compound & space group & functional & result \\
\hline
CrNiSb2 & P-3m1, No. 164 & r2SCAN meta-GGA & mean Bader charge on chromium atoms 0.73 e; mean Bader charge on nickel atoms -0.28 e; mean Bader charge on antimony atoms -0.22 e \\
Cs3Eu4Cl12 & Im-3, No. 204 & r2SCAN+rVV10 & mean Bader charge on cesium atoms 0.89 e; mean Bader charge on europium atoms 1.73 e; mean Bader charge on chlorine atoms -0.80 e \\
Pd3Pt5 & P4/mmm, No. 123 & r2SCAN meta-GGA & mean Bader charge on palladium atoms 0.14 e; mean Bader charge on platinum atoms -0.08 e \\
FeCo2B & Pnma, No. 62 & r2SCAN meta-GGA & mean Bader charge on iron atoms 0.54 e; mean Bader charge on cobalt atoms 0.04 e; mean Bader charge on boron atoms -0.62 e \\
FeCo3Si4 & R3, No. 146 & r2SCAN meta-GGA & mean Bader charge on iron atoms -0.31 e; mean Bader charge on cobalt atoms -0.45 e; mean Bader charge on silicon atoms 0.42 e \\
MnBC5O5Cl2 & Fdd2, No. 43 & r2SCAN+U+rVV10 & mean Bader charge on manganese atoms 0.96 e; mean Bader charge on boron atoms 1.27 e; mean Bader charge on carbon atoms 1.03 e; mean Bader charge on oxygen atoms -1.18 e; mean Bader charge on chlorine atoms -0.72 e \\
LiCr2TiSe6 & P-3m1 & r2SCAN+rVV10 & mean Bader charge on lithium atoms 0.89 e; mean Bader charge on chromium atoms 1.23 e; mean Bader charge on titanium atoms 1.71 e; mean Bader charge on selenium atoms -0.84 e \\
FeSn2F6 & P-1, No. 2 & r2SCAN+U+rVV10 & mean Bader charge on iron atoms 1.58 e; mean Bader charge on tin atoms 1.64 e; mean Bader charge on fluorine atoms -0.81 e \\
C28H38Cl2Cu2N2P2PtS2 & P-1, No. 2 & r2SCAN+rVV10 & mean Bader charge on sulfur atoms 0.10 e; mean Bader charge on chlorine atoms -0.66 e \\
LiEuBr4 & I4_1/a, No. 88 & r2SCAN+rVV10 & mean Bader charge on lithium atoms 0.90 e; mean Bader charge on europium atoms 1.86 e; mean Bader charge on bromine atoms -0.69 e \\
bassanite (Ca2(SO4)2·H2O) & C2, No. 5 & r2SCAN meta-GGA & mean Bader charge on calcium atoms 1.70 e; mean Bader charge on hydrogen atoms 0.62 e; mean Bader charge on sulfur atoms 4.09 e; mean Bader charge on oxygen atoms -1.42 e \\
YRu4As12 & Im-3, No. 204 & r2SCAN meta-GGA & mean Bader charge on yttrium atoms 1.86 e; mean Bader charge on ruthenium atoms -0.08 e; mean Bader charge on arsenic atoms -0.13 e \\
Ba3FeUSe6 & R-3c, No. 167 & r2SCAN+rVV10 & mean Bader charge on barium atoms 1.45 e; mean Bader charge on iron atoms 1.01 e; mean Bader charge on uranium atoms 1.90 e; mean Bader charge on selenium atoms -1.21 e \\
Cs3Cd2GeCl9 & P-3m1 & r2SCAN+rVV10 & mean Bader charge on cesium atoms 0.88 e; mean Bader charge on cadmium atoms 1.22 e; mean Bader charge on germanium atoms 1.22 e; mean Bader charge on chlorine atoms -0.70 e \\
MoCr2Ga & P4_2/mmc, No. 131 & r2SCAN meta-GGA & mean Bader charge on molybdenum atoms -0.10 e; mean Bader charge on chromium atoms 0.32 e; mean Bader charge on gallium atoms -0.55 e \\
ZrNb2Mo & Immm, No. 71 & r2SCAN meta-GGA & mean Bader charge on zirconium atoms 1.03 e; mean Bader charge on niobium atoms 0.00 e; mean Bader charge on molybdenum atoms -1.03 e \\
La2Ru3Si & R-3m, No. 166 & r2SCAN meta-GGA & mean Bader charge on lanthanum atoms 1.23 e; mean Bader charge on ruthenium atoms -0.78 e; mean Bader charge on silicon atoms -0.10 e \\
La2RhZn3Ge4 & P-4m2, No. 115 & r2SCAN meta-GGA & mean Bader charge on lanthanum atoms 1.52 e; mean Bader charge on rhodium atoms -0.82 e; mean Bader charge on zinc atoms 0.02 e; mean Bader charge on germanium atoms -0.57 e \\
CsLiZrSe3 & P21/m & r2SCAN+rVV10 & mean Bader charge on cesium atoms 0.80 e; mean Bader charge on lithium atoms 0.86 e; mean Bader charge on zirconium atoms 2.07 e; mean Bader charge on selenium atoms -1.25 e \\
WAl14 & P4_2/mnm, No. 136 & r2SCAN meta-GGA & mean Bader charge on tungsten atoms -4.27 e; mean Bader charge on aluminum atoms 0.31 e \\
MnPt5Cu4 & Pmma & r2SCAN meta-GGA & mean Bader charge on manganese atoms 1.04 e; mean Bader charge on platinum atoms -0.52 e; mean Bader charge on copper atoms 0.39 e \\
MoNi6Zn & P4/mmm & r2SCAN meta-GGA & mean Bader charge on molybdenum atoms 0.80 e; mean Bader charge on nickel atoms -0.19 e; mean Bader charge on zinc atoms 0.31 e \\
Ca2N & R-3m, No. 166 & r2SCAN+rVV10 & mean Bader charge on calcium atoms 1.04 e; mean Bader charge on nitrogen atoms -2.07 e \\
Hf3Ti4TaN8 & R-3m, No. 166 & r2SCAN meta-GGA & mean Bader charge on hafnium atoms 2.09 e; mean Bader charge on titanium atoms 1.78 e; mean Bader charge on tantalum atoms 2.01 e; mean Bader charge on nitrogen atoms -1.92 e \\